Simulation summary

| Compound | Space group | Case | Functional | Remark | Result |
|---|---|---|---|---|---|
| Cu2Mn2N | P4/mmm, #123 | - | MACE-MPA-0 (machine-learned potential) | without LO-TO splitting | top zone-centre optical mode 547 cm^-1 |
| Pb2PtLaSi | I4mm, #107 | -2.4% [110] uniaxial strain | HSE06 | - | calculated E_gap 0.00 eV |
| ordered Sn0.4Ge0.6Se0.6Te0.4 | R-3m, #166 | - | GGA-PBEsol | - | ΔHf -0.26 eV/atom |
| BiAl2SbO8 | Immm, #71 | - | GGA-PBEsol | - | harmonic average of the effective mass of holes over crystal directions 1.277 mₑ; polycrystalline shear modulus in the Voigt-Reuss-Hill approximation 105.7 GPa; modulus of elasticity (Hill average) 269.3 GPa; isotropic Poisson ratio (VRH) 0.274; isotropic aggregate VP 7.173 km/s |
| Al2Mg2S2Se3 | P-3m1, #164 | - | AK13 | - | electron band mass 0.51 mₑ |
| PtRh3Y4 | P4/mmm, #123 | +2% (110) biaxial strain | r²SCAN | - | cell volume per atom 20.7 Å³/atom |
| Al4BN4Sb | R3m, #160 | pressurized to 1 GPa | r²SCAN | - | unit cell dimension a 2.998 Å; cell length c 47.65 Å; ρ_calc 3.982 g/cm3; mean nearest-neighbour (NN) spacing 1.872 Å; average distance from the Sb site to its first coordination shell 2.712 Å |
| Ga3AlPBi3 | Pmm2 | - | GGA-PBEsol | - | density of electronic states g(E) within roughly 0.2 eV on either side of the Fermi level 0.081 states/eV per atom; polycrystalline shear modulus in the Voigt-Reuss-Hill approximation 24.08 GPa; modulus of elasticity (Hill average) 62.15 GPa; isotropic Poisson ratio (VRH) 0.291; isotropic aggregate VP 3.537 km/s; isotropic aggregate VS 1.922 km/s |